## cobalt monotelluride (CoTe) [No. 194]
DFT-PBEsol results
remark: doubtful
ωp (basal plane): 4.769 eV